Calculated properties

FePt2Cu [P4/mmm], (100) surface by DFT-r2SCAN → surface energy σ 2.15 J m-2
MnCo3NiAl4 [Cmmm], (110) surface by DFT-r2SCAN (remark: perhaps lowered by a distortion) → surface energy σ 2.15 J m-2
Li1 N2 Sb1 [R$\bar{3}$m], (10$\bar{1}$4) face by DFT-r2SCAN → surface energy σ 1.03 J m-2
Co1 Fe2 Mn2 [R$\bar{3}$m], (01$\bar{1}$5) face by DFT-r2SCAN → surface energy σ 2.01 J m-2
La3 Rh2 Sb3 [R$\bar{3}$m], (01$\bar{1}$8) face by DFT-r2SCAN → surface energy σ 0.74 J m-2
cubic double perovskite BaBiO$_{3}$, (111) face by DFT-r2SCAN (remark: perhaps lowered by a distortion) → surface energy σ 0.65 J m-2
O6 Rh2 Ru1 [P4$_{2}$/mnm], (210) face by DFT-r2SCAN → surface energy σ 1.69 J m-2
Mn8 Sn5 Ti7 [I4/m], (130) face by DFT-r2SCAN → surface energy σ 1.56 J m-2